Computed values

barium zirconium trisulfide (BaZrS3) (space group P6_3/mmc) by DFT (PBE) => volumetric mass density 4.164 g/cm³, average distance from each atom to its closest neighbor 2.742 Å, a-axis lattice constant 6.915 Å, c 6.253 Å, average S-site bond length (2 nearest neighbors) 2.563 Å
Al1 Ga3 Sb4 (space group Cm), Cm site ordering, fraction of unlike pairs = 46% by DFT (PBEsol) => volumetric mass density 5.223 g/cm³, average distance from each atom to its closest neighbor 2.649 Å, a-axis lattice constant 15.01 Å, cell length b 8.665 Å, c 7.502 Å, interaxial angle β in the conventional cell 109.5 °
Bi1 Li1 O6 Ti1 Zr1 (space group Cm) by DFT (PBE) => volumetric mass density 4.959 g/cm³, average distance from each atom to its closest neighbor 1.953 Å, a-axis lattice constant 10.45 Å, cell length b 5.612 Å, c 5.528 Å, interaxial angle β in the conventional cell 111.3 °
La1 Li1 O2 (space group C2/m) by DFT (PBEsol) => volumetric mass density 4.218 g/cm³, average distance from each atom to its closest neighbor 1.944 Å, a-axis lattice constant 6.471 Å, cell length b 3.736 Å, c 6.178 Å, interaxial angle β in the conventional cell 110.4 °